## CF4 adsorbed on hydroxylated hexagonal La2O3(0001), with 10.0 OH per nm², coverage 0.83 per nm², intact
r2SCAN+rVV10 results
remark: one of several forms of this termination; the surface is metastable, as it has a lower form
length of the shortest adsorbate-to-surface F-La bond: 3.29 Å
largest change in carbon-fluorine bond length on adsorption: 0.005 Å